Al substituting for W at the coincidence interface of tetragonal WSi2(110) with N-terminated TiN(111), solute coverage 1 atom per 0.71 nm², 4:9 coincidence cell, 0.2° rotation, TiN strained 1.2% and 0.4%; RPBE (remark: the same calculation in r2SCAN missed its lab check; an idealized interface, with no sites tried inside the TiN; the fracture surfaces are metastable); Rice-Wang change in cleavage work per impurity atom (negative when embrittling), impurity left on the WSi2 side of the cleaved interface -0.33 eV